First-principles data

DFT-LDA run on vacancy-compensated Lu-doped Pca2₁ HfO2, Lu on 6.25% of cation sites and vacancies on 1.56% of O sites, (111) film at +2% biaxial strain, one quasi-random Hf30Lu2O63 cell, single domain, axis 1 the long one and 3 along the polarization as counted from fluorite (remark: not checked against measurements) finished: elastic constant C44 = 82 GPa, elastic constant C55 = 71 GPa, elastic constant C66 = 111 GPa
HSE06 ΔSCF on r2SCAN+rVV10 geometries run on hydroxylated (0001) surface of α-Al2O3 with a bridging OH density of 15.3 nm⁻², C atom (in a molecule with no bond to the surface; bonded to 3 H and C; one of 3 alike) of intact adsorbed (3-aminopropyl)triethoxysilane, coverage 0.73 per nm² (remark: its lab check passed, but had no case like this) finished: core-level C 1s binding energy (from the vacuum level of the adsorbate-free surface, calibrated to one measured line) = 290.09 eV
DFT-LDA run on ZrO2:Al (12.5 cat%) in the monoclinic P21/c phase with compensating V_O on 3.12% of sites, clamped to the polar phase's (001) plane at 0% biaxial strain, in its own lowest orientation, one quasi-random Zr28Al4O62 cell (remark: not checked against measurements) finished: shortest edge of the pseudocubic cell = 4.984 Å, middle edge of the pseudocubic cell = 5.170 Å, longest edge of the pseudocubic cell = 5.202 Å
HSE06 hybrid DFT run on zinc-blende Si0.5Ge0.5 in F-43m, no. 216, Cr_i, an ordered alloy, charge +1, spin 5/2, about Td symmetry, nucleus: Si with 4 Ge at 2.40 Å, 4.62 Å from the atom with the most spin, mean of 12 alike finished: net spin on the atom (in its Voronoi cell) = 0.007 electrons, net s spin on the atom (in its PAW sphere) = 0.001 electrons, net p spin on the atom (in its PAW sphere) = 0.001 electrons, net d spin on the atom (in its PAW sphere) = 0.001 electrons
RPBE//rev-vdW-DF2 run on surface dissociation step CH3F* + * → CH3* + F* on Hf/N-terminated HfN(100) (remark: not checked against measurements) finished: reaction energy (each species adsorbed separately) = -3.31 eV
HSE06 hybrid DFT run on gallium phosphide, Si_Ga-N_P complex, in its lowest form at each charge (remark: the pair may not be bound; a charge isn't stable at this strain; not checked against measurements) finished: transition level above the valence band top at +1% strain under uniaxial stress along [110] in the most favourable orientation (+1/0) = 1.714 eV
HSE06 hybrid DFT run on diamond-cubic Ge in Fd-3m, C on Ge's site next to interstitial H, at the measured lattice, charge 0, spin 1/2, about C3v symmetry finished: net spin on all the C atoms = 0.07 electrons, net spin on all the Ge atoms = 0.80 electrons, net spin on all the H atoms = 0.14 electrons
r2SCAN+rVV10//rev-vdW-DF2 run on AlH(CH3)2 adsorbed on Al/Ir-terminated IrAl(110) precovered with 7.8 CH3 per nm², 1.02 nm² cell (remark: the same calculation in rev-vdW-DF2 missed its lab check on clean surfaces; an adsorbed state may be short-lived) finished: adsorption energy (negative if bound) = -0.69 eV
r2SCAN with a full core hole run on amorphous In-Ga-Zn-O (In:Ga:Zn = 3:1:2), O atom (neighbours Zn at 2.04 Å (which has 4 O), In at 2.07 Å (6 O), In at 2.24 Å (5 O), In at 2.29 Å (5 O); 2.71 Å from the defect) at an O vacancy (charge 0; the missing O was bonded to 3 In; nearest metals In at 1.3 Å, In at 1.9 Å, In at 2.6 Å, In at 3.6 Å and Zn at 3.8 Å) (remark: such values missed their lab check; a learned potential made the glass) finished: shift of the onset of the O K-edge absorption (relative to the same atom without the defect) = -0.68 eV, shift of the centroid of the O K-edge absorption (relative to the same atom without the defect) = 0.01 eV
rev-vdW-DF2 run on cyclo[CH2CH2CH2CH2CH2CH2] on Mo/Si-terminated (110)-oriented tetragonal MoSi2 (remark: this method missed its lab check) finished: adsorption energy (negative if bound) = -0.67 eV, formation energy (against CH4(g) and H2(g)) = 3.15 eV
r2SCAN meta-GGA run on cadmium telluride, Ag_Cd, net spin 1 μB at charge 0 and 0 μB at charge -1 (remark: depends on the cell's size; such values missed their lab check) finished: relaxation energy (charge 0, from the geometry of charge -1) = 0.05 eV, Huang Rhys factor (charge 0, from the geometry of charge -1) = 3.9, effective phonon energy (charge 0, along the 0/-1 configuration coordinate) = 7 meV, relaxation energy (charge -1, from the geometry of charge 0) = 0.06 eV, Huang Rhys factor (charge -1, from the geometry of charge 0) = 4.3, effective phonon energy (charge -1, along the 0/-1 configuration coordinate) = 8 meV
rev-vdW-DF2 run on NO adsorbed on Rh(100), 1.16 nm² cell (remark: a forced packing, past saturation) finished: mean adsorption energy per adsorbate (negative if bound) (14.6 per nm²) = -2.09 eV
HSE06-D3(BJ)//r2SCAN+rVV10 run on a-Ta2O5 surface, OH coverage 4.7 nm⁻², reaction O-H* + Ta(NtBu)(NEt2)3 → O-Ta(NtBu)(NEt2)2* + HNEt2 (first ligand exchange), 1.27 nm² cell (remark: r2SCAN+rVV10 missed its lab check on barriers; no saddle was found; one patch of a glass that a learned potential made; the barrier from the intact adsorbed state is unknown) finished: overall barrier (largest rise from any state to a later one, desorption included) = 0.69 eV
r2SCAN ΔSCF on r2SCAN+rVV10 geometries run on hydroxylated w-ZnO(0001) with a bridging OH coverage of 5.6 nm⁻², Cl atom (in AlCl2; bonded to Al) of reacted AlCl3 (split into AlCl2 (on O and Zn) and Cl (on Zn)), coverage 0.92 per nm² (remark: not checked against measurements; the slab has an unscreened polarization field; other products may be lower) finished: core-level Cl 2p3/2 binding-energy shift (relative to Cl bonded to Al in gaseous AlCl3) = -4.06 eV, initial-state part of the Cl 2p3/2 shift (relative to Cl bonded to Al in gaseous AlCl3) = -3.10 eV, final-state (screening) part of the Cl 2p3/2 shift (relative to Cl bonded to Al in gaseous AlCl3) = -0.96 eV
r2SCAN meta-GGA run on trigonal diniobium nitride in P-31m, no. 162, Os diffusion via vacancies, on Nb's site, paired with a vacancy of Nb (remark: this method missed its lab check) finished: activation energy of diffusion at a fixed vacancy concentration = 2.53 eV
transition-state theory on HSE06-D3(BJ)//r2SCAN+rVV10 with a CCSD(T) cluster correction run on α-cristobalite SiO2(101) slab terminated by 4.9 single Si–OH groups per nm² of surface, etch step (*CH2)2(*O)SiF + H2O(g) → (*CH2)2SiF(OH) + *OH (H2O breaking the Si-O back bond; CH2 in place of two of the site's O neighbours), 1.63 nm² cell (remark: r2SCAN+rVV10 missed its lab check on barriers) finished: log10 of the rate of crossing the barrier in s⁻¹ (from the gas at 1 Torr, per free site, 25 °C) = -22.0, log10 of the rate of crossing the barrier in s⁻¹ (from the gas at 1 Torr, per free site, 250 °C) = -11.9, log10 of the rate of crossing the barrier in s⁻¹ (from the gas at 1 Torr, per free site, 600 °C) = -6.4, log10 of the rate constant of crossing the barrier in s⁻¹ (from the adsorbed state, 25 °C) = -21.6, log10 of the rate constant of crossing the barrier in s⁻¹ (from the adsorbed state, 250 °C) = -7.4, log10 of the rate constant of crossing the barrier in s⁻¹ (from the adsorbed state, 600 °C) = 0.1